DFT results

Q: What does HSE06@PBE give for the (100) surface of In2SeS (Pmn21) (8.1 Å film)?
A: The calculated minimum direct energy gap is 1.802 eV.

Q: What does MACE-MPA-0 (machine-learned potential) give for SnSi5 (P2/m)?
A: The incompressibility is 77 GPa.

Q: What does DFT-PBE give for a (0001) film of Pb (about 15 Å thick)?
A: The density of states N(E) averaged over approximately EF ± 0.2 eV is 0.699 states/eV per atom.

Q: What does DFT-r2SCAN give for a cobalt-on-ruthenium substitution (next to 6 Ge, 6 Ru and 1 Si) in ordered RuGe₀.₇₅Si₀.₂₅ (R3) (1 in 16) (remark: doubtful: the moment doesn't fit the electron count, so bands are partly filled on this k-mesh)?
A: The net spin magnetic moment per cell is 1.527 Bohr magnetons and the largest local magnetic moment (spin contribution) is 1.344 Bohr magnetons.

Q: What does DFT-PBEsol give for the (11-20) surface of FeCo (P-6m2) (4.8 Å film) (remark: doubtful)?
A: The nearest-neighbor distance averaged over all atoms is 2.306 Å, the slab thickness between the outermost nuclei is 3.489 Å and the shortest interatomic distance is 2.293 Å.

Q: What does PBE+D3(BJ) give for a sheet of TaSSe (P6₃mc) (1 layer) (remark: doubtful)?
A: The E_vac − EF is 5.69 eV.

Task: estimate the DFT-PBEsol result for Mn₃Sn (P6₃/mmc).
Answer: volume per atom 13.2 Å^3/atom

Task: estimate the RPBE result for the (001) surface of beta-Ag2Te (P21/c) (7.7 Å film).
Answer: ionization potential 4.26 eV

Q: What does PET-OMat-S (machine-learned potential) give for a neutral aluminum vacancy defect in layered hexagonal AlN (48-atom cell, Al-rich)?
A: The formation energy E_f is 8.23 eV.

Task: estimate the DFT-PBEsol result for HfNbZrTiO8 (Pm).
Answer: magnetization M 0.08 μ_B/atom

Q: What does PET-OMAD-S+D3(BJ) (machine-learned potential) give for a sheet of ordered Hf₀.₇₅Zr₀.₂₅S₃?
A: The ΔHf is -1.35 eV/atom.

Q: What does PET-OMat-S+D3(BJ) (machine-learned potential) give for neutral interstitial sulfur in ordered AlSe₀.₅S₀.₅ (P-6m2) (under +1.5% of biaxial strain in the (0001) plane (on the ordered crystal's own axes), 32-atom cell, from the pure elements)?
A: The formation energy E_f is -1.13 eV.

Task: estimate the DFT-PBEsol result for the (100) surface of Hf₄N₃ (I4/mmm) (6.7 Å film).
Answer: surface energy σ 1.81 J m-2

Task: estimate the MACE-MPA-0 (machine-learned potential) result for SrCu₂Ge₂ (I4/mmm).
Answer: volume per atom 19.1 Å^3/atom

Q: What does MACE-MPA-0 (machine-learned potential) give for a neutral indium vacancy defect in InGa₂P₃ (I-4m2) (30-atom cell, from the pure elements)?
A: The formation energy E_f is 2.22 eV.

Task: estimate the MS2 result for a neutral titanium-on-niobium antisite in TiTaNbC₃ (P3m1) (24-atom cell).
Answer: density of states N(E) averaged over approximately EF ± 0.4 eV 0.305 states/eV per atom